Formula  Symmetry  Method  L*  CIE a*  CIE 1976 b* coordinate  CIELAB chroma
In₅Zn₂La₅  C2/m, No. 12  DFT (r2SCAN)  81  0.00  2  2